Q: What does r2SCAN give for LiAg$_{2}$Ge [#225]?
A: The spectral width of the transparent region above the lowest plasmon frequency is 0.00 eV, the width of the energy window where the principal components of Re ε differ in sign is 0.00 eV, the chroma C* is 15, the lightness index L* is 64, the a* is 10 and the CIE 1976 colour parameter b* is -11.

Q: What does r²SCAN+rVV10 give for ZnSbBr$_{4}$ [#112]?
A: The spectral width of the transparent region above the lowest plasmon frequency is 1.47 eV, the width of the energy window where the principal components of Re ε differ in sign is 1.67 eV, the chroma C* is 16, the lightness index L* is 47, the a* is 15 and the CIE 1976 colour parameter b* is -1.

Q: What does r2SCAN give for NaW$_{2}$O$_{6}$ [#83]?
A: The spectral width of the transparent region above the lowest plasmon frequency is 1.42 eV, the width of the energy window where the principal components of Re ε differ in sign is 0.24 eV, the chroma C* is 37, the lightness index L* is 41, the a* is 36 and the CIE 1976 colour parameter b* is 6.

Q: What does r2SCAN give for Sr$_{2}$Cu$_{3}$O$_{5}$ [#65]?
A: The spectral width of the transparent region above the lowest plasmon frequency is 0.00 eV, the width of the energy window where the principal components of Re ε differ in sign is 1.72 eV, the chroma C* is 9, the lightness index L* is 58, the a* is -2 and the CIE 1976 colour parameter b* is 9.

Task: estimate the r²SCAN+rVV10 result for hexagonal YNaI3 [P-6c2].
Answer: spectral width of the transparent region above the lowest plasmon frequency 3.00 eV, width of the energy window where the principal components of Re ε differ in sign 1.09 eV, chroma C* 4, lightness index L* 37, a* 1 and CIE 1976 colour parameter b* -4

Task: estimate the r²SCAN+rVV10 result for Li$_{2}$YS$_{2}$ [#164].
Answer: spectral width of the transparent region above the lowest plasmon frequency 1.88 eV, width of the energy window where the principal components of Re ε differ in sign 1.51 eV, chroma C* 39, lightness index L* 52, a* 28 and CIE 1976 colour parameter b* 27

Task: estimate the r²SCAN+rVV10 result for Sr$_{8}$Cu$_{3}$In$_{4}$N$_{5}$ [#71].
Answer: spectral width of the transparent region above the lowest plasmon frequency 0.00 eV, width of the energy window where the principal components of Re ε differ in sign 0.63 eV, chroma C* 2, lightness index L* 71, a* 1 and CIE 1976 colour parameter b* -1

Q: What does r²SCAN+rVV10 give for Hf$_{4}$C$_{2}$NCl$_{2}$ [#164]?
A: The spectral width of the transparent region above the lowest plasmon frequency is 0.00 eV, the width of the energy window where the principal components of Re ε differ in sign is 0.56 eV, the chroma C* is 27, the lightness index L* is 65, the a* is 25 and the CIE 1976 colour parameter b* is -10.

Q: What does r²SCAN+rVV10 give for NaBa$_{2}$N [#164]?
A: The spectral width of the transparent region above the lowest plasmon frequency is 0.00 eV, the width of the energy window where the principal components of Re ε differ in sign is 0.66 eV, the chroma C* is 10, the lightness index L* is 55, the a* is 9 and the CIE 1976 colour parameter b* is -4.

Q: What does r2SCAN give for AgTe3 [Im-3m]?
A: The spectral width of the transparent region above the lowest plasmon frequency is 0.00 eV, the width of the energy window where the principal components of Re ε differ in sign is 0.00 eV, the chroma C* is 31, the lightness index L* is 94, the a* is -9 and the CIE 1976 colour parameter b* is 29.

Task: estimate the r2SCAN result for C15b ZrCu$_{5}$.
Answer: spectral width of the transparent region above the lowest plasmon frequency 0.00 eV, width of the energy window where the principal components of Re ε differ in sign 0.00 eV, chroma C* 5, lightness index L* 81, a* 4 and CIE 1976 colour parameter b* 3

Task: estimate the r2SCAN result for purple plague (AuAl$_{2}$).
Answer: spectral width of the transparent region above the lowest plasmon frequency 0.00 eV, width of the energy window where the principal components of Re ε differ in sign 0.00 eV, lightness index L* 65, CIE 1976 colour parameter b* 4, minimum principal-axis plasma energy ħω_p,min 7.72 eV and −Re(ε)/Im(ε) at a wavelength of 633 nm 2.69